We ran DFT-r2SCAN on Po2S3O [Pn-3m] and found that its energy of formation is 0.1 eV/atom.

We ran r²SCAN+SOC on intermetallic BaPd2Au [R-3m] and found that its energy of formation is -0.6 eV/atom.

We ran OFR2 on Hf2TiWNi2Si6 [Cm] (remark: doubtful: it includes the strain energy of another functional's geometry) and found that its energy of formation is -0.4 eV/atom.

We ran DFT-HSE06 on intermetallic ThPt2 [I4/mmm] (remark: doubtful: it includes the strain energy of another functional's geometry) and found that its energy of formation is -1.4 eV/atom.

We ran DFT-r2SCAN on intermetallic MgTiAu4 [P4/mmm] and found that its energy of formation is -0.5 eV/atom.

When intermetallic Sc4Zr5 [I4/mmm] is calculated with mBEEF (remark: doubtful: it includes the strain energy of another functional's geometry), the energy of formation is 0.0 eV/atom.

We ran DFT-r2SCAN on LaY3Sb3Bi [Immm] and found that its energy of formation is -1.4 eV/atom.

We ran MACE-MPA-0 (machine-learned potential) on ordered Cs0.5Rb0.5InBr2 [C2] (remark: doubtful: it relaxed to a cell whose proportions differ from the given one's by over 8%) and found that its energy of formation is -1.4 eV/atom.

We ran BEEF-vdW on MgTi4N5 (magnesium titanium nitride) [Immm] (remark: doubtful: it includes the strain energy of another functional's geometry) and found that its energy of formation is -1.5 eV/atom.

When Hf2IrSi2 (hafnium iridium silicide) [Immm] is calculated with TM (remark: doubtful: it includes the strain energy of another functional's geometry), the energy of formation is -1.1 eV/atom.

When intermetallic Sr2AgZn [Amm2] is calculated with PET-OMAD-S (machine-learned potential), the energy of formation is -0.2 eV/atom.

We ran DFT-PBEsol on ordered Mg0.4Cd0.6Se0.6Te0.4 [R3m] and found that its energy of formation is -0.7 eV/atom.